Computed values

r²SCAN shifted to the HSE06 gap gives Cs$_2$RaAm$_2$O$_7$ in I4/mmm a long-wavelength index of refraction of 2.13, a clamped-ion dielectric permittivity ε(∞) of 4.54, a refractive index at 589 nm of 2.23, a double refraction at long wavelengths of 0.065, a birefringence at a wavelength of 589 nm of 0.050 and an Abbe value of 12.
r²SCAN+rVV10 shifted to the HSE06 gap predicts that Rb$_4$ScPu$_3$S$_8$ in R-3m has a long-wavelength index of refraction of 2.25, a clamped-ion dielectric permittivity ε(∞) of 5.04, a refractive index at 589 nm of 2.58, a double refraction at long wavelengths of 0.246, a birefringence at a wavelength of 589 nm of 0.554 and an E$_{onset}$ (direct absorption, α = 1/μm) of 2.15 eV.
r²SCAN shifted to the HSE06 gap predicts that TmAl3C3 in P63/mmc has a long-wavelength index of refraction of 2.98, a clamped-ion dielectric permittivity ε(∞) of 8.88, a refractive index at 589 nm of 3.56, a double refraction at long wavelengths of 0.136, a birefringence at a wavelength of 589 nm of 0.097 and an E$_{onset}$ (direct absorption, α = 1/μm) of 1.93 eV.
r²SCAN+rVV10 shifted to the HSE06 gap gives SrEuBr2F2 in P4mm a long-wavelength index of refraction of 1.78, a clamped-ion dielectric permittivity ε(∞) of 3.16, a refractive index at 589 nm of 1.81, a double refraction at long wavelengths of 0.033, a birefringence at a wavelength of 589 nm of 0.037 and an Abbe value of 36.
r²SCAN shifted to the HSE06 gap predicts that Sr2ZnWO6 in I4/m has a long-wavelength index of refraction of 2.09, a clamped-ion dielectric permittivity ε(∞) of 4.36, a refractive index at 589 nm of 2.14, a double refraction at long wavelengths of 0.005, a birefringence at a wavelength of 589 nm of 0.003 and an Abbe value of 27.
r²SCAN shifted to the HSE06 gap predicts that ErPS$_4$ in I4$_1$/acd has a long-wavelength index of refraction of 2.37, a clamped-ion dielectric permittivity ε(∞) of 5.61, a refractive index at 589 nm of 2.48, a double refraction at long wavelengths of 0.053, a birefringence at a wavelength of 589 nm of 0.060 and an Abbe value of 17.
r²SCAN shifted to the HSE06 gap predicts that TlHCO$_2$ in Pnna has a long-wavelength index of refraction of 1.84, a clamped-ion dielectric permittivity ε(∞) of 3.39, a refractive index at 589 nm of 1.89, a double refraction at long wavelengths of 0.072, a birefringence at a wavelength of 589 nm of 0.078 and an Abbe value of 24.
r²SCAN shifted to the HSE06 gap predicts that ScInWO6 in P-31c has a long-wavelength index of refraction of 2.18, a clamped-ion dielectric permittivity ε(∞) of 4.74, a refractive index at 589 nm of 2.25, a double refraction at long wavelengths of 0.107, a birefringence at a wavelength of 589 nm of 0.111 and an Abbe value of 23.